Computed values

[r2SCAN] monoclinic ZnCuLiSiS4 in #7: calculated energy band gap = 2.7 eV
[r2SCAN+rVV10] Ba2CaB2N4 in C2/m: calculated energy band gap = 2.6 eV
[HSE06] rhombohedral RhAgS2 in #166: calculated energy band gap = 1.6 eV
[HSE06] orthorhombic AlSrAsTe in #29: calculated energy band gap = 2.1 eV